DFT results

crystal; symmetry; method; relative energy taking the Pm atomic ordering with 57% unlike-species pairs as zero [meV atom⁻¹]
CdKFBrCl; Cm, #8; PBEsol; -1.939